Simulation summary

tetragonal lutetium nickel borocarbide (LuNi2B2C) (I4/mmm, #139), (100) surface plane, 5.1 Å film | PET-OMat-S (machine-learned potential) | surface energy: 2.14 J m-2
trigonal In2GaTe2Se (11-20) surface (P3m1, #156), 4.2 Å film | DFT (PBEsol) | surface energy: 0.26 J m-2
PdSeS (Pca21), (010) surface, 17.6 Å film | rev-vdW-DF2 (remark: doubtful: it includes the strain energy of another functional's geometry) | surface energy: 0.74 J m-2
orthorhombic In2GaSb2As (100) surface (Imm2, #44), 8.8 Å film | r2SCAN+D4 (remark: doubtful: it includes the strain energy of another functional's geometry) | surface energy: 0.53 J m-2
Ti2N2O (Cmc21), (110) surface, 10.4 Å film | MACE-MPA-0 (machine-learned potential) (remark: doubtful: the cells may differ in a second way, such as a distortion that only some of them made, so their differences needn't come from the stated change) | surface energy: 0.57 J m-2
TiTaSi4 (Amm2), (010) surface, 7.1 Å film | r2SCAN meta-GGA | surface energy: 1.88 J m-2
CoCuSbAs (P3m1), (11-20) surface, 7.6 Å film | DFT (PBEsol) | surface energy: 0.94 J m-2
tetragonal PbSi2Ge3 (100) surface (I-4m2, #119), 6.2 Å film | DFT-LDA (remark: doubtful: it includes the strain energy of another functional's geometry) | surface energy: 0.88 J m-2
tetragonal Li4NF (001) surface (I4_1/a, #88), 4.9 Å film | PBEsol+D3 | surface energy: 1.15 J m-2
D019 Ti3Ga (0001) surface, 6.9 Å film | r2SCAN+SOC (remark: doubtful: it includes the strain energy of another functional's geometry) | surface energy: 2.13 J m-2
Cu3Au-type Au3Li (111) surface, 6.9 Å film | PW91 (remark: doubtful: it includes the strain energy of another functional's geometry) | surface energy: 0.65 J m-2
CsGaS2-mC16 (001) surface (C2/c, #15), 8.3 Å film | PBEsol+D3 (remark: doubtful: it includes the strain energy of another functional's geometry) | surface energy: 0.55 J m-2
In2Ga3PAs4 (I-4m2), (100) surface, 6.1 Å film | DFT (PBEsol) | surface energy: 0.69 J m-2
tetragonal Th3Ge2 (101) surface (P4/mbm, #127), 3.6 Å film | r2SCAN meta-GGA | surface energy: 1.53 J m-2
tetragonal PtPdSi (100) surface (I-4m2, #119), 4.0 Å film | DFT (PBEsol) (remark: doubtful) | surface energy: 1.59 J m-2
rhombohedral zinc germanium dinitride (ZnGeN2) (R3m, #160), (11-20) surface plane, 4.8 Å film | BLYP (remark: doubtful: it includes the strain energy of another functional's geometry) | surface energy: 1.15 J m-2